Within r²SCAN ΔSCF on r²SCAN+rVV10 geometries, a Cl atom (bonded to Si; 1.9 Å above the adsorbate-free surface's top heavy atom) of intact adsorbed SiCl4 on bare monoclinic ZrO2(-111) (coverage 0.75 per nm²) (remark: not checked against measurements; at best metastable, as a reacted form is lower) is found to have a Cl 2p3/2 binding energy shift relative to Cl bonded to Si in gas-phase SiCl4 of -2.64 eV, an initial-state contribution to the Cl 2p3/2 core-level shift relative to Cl bonded to Si in gas-phase SiCl4 of -1.26 eV and a screening contribution to the Cl 2p3/2 binding energy shift with respect to Cl bound to Si in gaseous SiCl4 of -1.38 eV. Within ωB97X-D3(BJ), the gas-phase reaction between SnCl4 and SiCl3 yielding SnCl3 and SiCl4 by abstraction is found to have a Δ_rS(298 K, 1 bar) of -4.1 J/(mol K) and a zero-point energy difference (products minus reactants) of 1.6 kJ/mol. Within PBEsol on r²SCAN geometries, amorphous Ru80P20 with one added K atom (inserted into the largest voids, then relaxed, average over sites) (remark: the same calculation in r2SCAN missed its lab check; a learned potential made the glass; a lower path may be missing; single hops understate the barrier to diffusion) is found to have an energy barrier of the most facile single hop of 2.19 eV. An In atom (bonded to 5 O; 3.64 Å from the defect) at an O vacancy holding two H (charge 0; as two H on metals; the missing O was bonded to 1 In, 1 Ga and 2 Zn; nearest metals Ga at 1.6 Å, Zn at 1.9 Å, In at 2.5 Å, Zn at 2.7 Å and Zn at 3.4 Å) in a-InGaZnO (In:Ga:Zn = 4:2:3) was studied in DFT (r2SCAN) (remark: not checked against measurements; a learned potential made the glass; with the core hole its sign may differ), where its ΔE_B(In 1s, initial state) with respect to the pristine-film In average equals -0.10 eV and its initial-state In 1s core-level binding energy shift relative to the same atom in the defect-free structure equals -0.41 eV. the reaction N2H4* → 2 NH2* on Ru(10-15) precovered with 1.8 acac per nm² (1.69 nm² cell, acac: acetylacetonate) was studied in RPBE//rev-vdW-DF2 (remark: any barrier to entering the layer is left out), where its transition-state energy relative to the gas-phase reactant equals -0.87 eV. Within ωB97M-V/SMD//B3LYP-D4, Ta-N bond rupture in aqueous solution for the cluster TaO(OH)2-NHTaO(OH)2 (model of the oxidized Ta nitride surface) attacked by HO2⁻ with its O-O bond left intact (explicit solvation by 3 further H2O, 1 mol dm⁻³ etchant, mechanism in which the metal first coordinates the new ligand) (remark: this method missed its lab check; includes the metal's uptake of water; the metal may hold too few waters; forms with a further bridge, which can be much lower, were left out) is found to have an activation free energy from the separated reactants to the first transition state (Ta–O bond formation) at 25 °C of -145.8 kJ/mol, a Gibbs energy change at 25 °C from the separated reactants to the first intermediate (bond uncleaved, metal bearing a new group other than water) of -170.1 kJ/mol, a free energy of the hydrogen-transfer transition state TS2 with respect to the isolated reactants at 25 °C of -158.3 kJ/mol, a ΔG of the second intermediate vs. separated reactants (bond intact, new ligand other than H2O on the metal, 25 °C) of -192.6 kJ/mol and a ΔG(separated reactants → Int3, 25 °C) with the bond unbroken and a new metal-bound group other than H₂O of -209.9 kJ/mol. GeH4 adsorbed on a free monolayer of h-BN (coverage 0.74 per nm², intact) was studied in r²SCAN+rVV10, where its minimum nonbonded Ge(ads)···N(surf) distance equals 3.47 Å and its maximum adsorption-induced Ge–H bond length change equals 0.002 Å. the reaction SiH4* → SiH3* + H* on Si-terminated tetragonal WSi2(112) precovered with 4.8 CH3 per nm² (1.24 nm² cell) was studied in optB88-vdW//rev-vdW-DF2 (remark: the same calculation in rev-vdW-DF2 missed its lab check on clean surfaces' barriers; the saddle is mainly another motion than the bond's breaking; it binds differently on the clean surface), where its TS energy shift, covered minus clean surface, gas-referenced equals 0.29 eV. an individual Nb adatom at the Al(111) B-step with triangular microfacets was studied in RPBE (remark: the same calculation in r2SCAN+rVV10 missed its lab check on barriers; a lower site may have been missed; the adatom is metastable, as it's lower once it enters or rearranges the surface; it may sink or react before it hops; the adatom is partly embedded, or the surface buckles under it), where its diffusion barrier for hopping along the lower step edge equals 0.206 eV. Within hybrid DFT (HSE06), Sn_Hf–W_Hf in monoclinic HfO2 (q = 0, S = 1, approximate C1 symmetry) is found to have a net spin magnetization summed over all Hf sites of 0.05 electrons, a net spin magnetization summed over all O sites of 0.42 electrons, a net spin magnetization summed over all Sn sites of 0.01 electrons and a net spin magnetization summed over all W sites of 1.51 electrons. Within hybrid DFT (HSE06), Fe on Ga's site in Ga3AlP4 (P-43m) (an ordered alloy, with the pure elements as reservoirs) (remark: a hybrid suits this metal reservoir poorly; not checked against measurements) is found to have an energy of defect formation with the Fermi level at the gap centre of 0.95 eV, a lowest-formation-energy charge state at midgap of -1 e, a formation energy at the VBM for charge state 0 of 1.32 eV and a formation energy at the VBM for charge state -1 of 2.09 eV. Within PBEsol on HSE06 geometries, Os on Al's site in wurtzite AlN (P63mc) (charge -1, spin 1, about C3v symmetry, nucleus: Al with 4 N at 1.87 to 1.93 Å, 3.27 Å from the atom with the most spin, mean of 3 alike) is found to have an aluminum-27 nuclear quadrupole coupling eQV_zz/h of 4.67 MHz and a spin density integrated over the atom's Voronoi cell of 0.004 electrons. Zr_Ga in zinc blende GaAs (F-43m) (charge 0, spin 1/2, about D2 symmetry, nucleus: Ga with 4 As at 2.44 to 2.45 Å, 8.04 Å from the atom with the most spin, mean of 4 alike) was studied in r²SCAN on HSE06 geometries (remark: another electronic state than HSE06's; the isotropic part lacks core polarization; in a test radical the isotropic part was over 25% off the all-electron value), where its gallium-69 contact hyperfine constant equals 8.52 MHz and its anisotropic part (A∥ − a_iso)/2 of the ⁶⁹Ga hyperfine interaction equals 0.33 MHz. An O atom (bonded to 1 Ga and 2 Zn; 3.96 Å from the defect) at interstitial H (charge -1; as H on metal; nearest metals Ga at 1.5 Å, Ga at 2.4 Å, Ga at 2.6 Å, Ga at 3.0 Å and Ga at 3.1 Å) in amorphous oxide of Ga and Zn in the atomic ratio 5:1 was studied in DFT (r2SCAN) (remark: not checked against measurements; a learned potential made the glass; usually not the lowest form at this charge; without the cell's charged background, about 0.2 eV higher per unit of positive charge; with the core hole its sign may differ), where its ΔE_B(O 1s, initial state) with respect to the pristine-film O average equals -0.38 eV and its initial-state O 1s core-level binding energy shift relative to the same atom in the defect-free structure equals 0.04 eV. Within r²SCAN+rVV10 on rev-vdW-DF2 geometries, an ordered monolayer of the carboxylic acid C7H6O2 (R-COOH → RCOO* + ½ H2, R = phenyl) on clean Nb(110) (3.72 × 10¹⁴ molecules/cm², 2 per cell) (remark: not checked against measurements) is found to have a substrate workfunction (WF) before SAM deposition of 4.67 eV. S_C–C_i in cubic diamond (C) (charge +1, spin 1/2, about C1 symmetry, nucleus: S with 5 C at 1.65 to 1.78 Å, part of the defect, 2.79 Å from the atom with the most spin) was studied in DD-PBE0 on HSE06 geometries (remark: the isotropic part lacks core polarization), where its isotropic hyperfine parameter a for ³³S equals -1.44 MHz and its ³³S axial hyperfine coupling constant b (where A∥ = a + 2b) equals 0.83 MHz.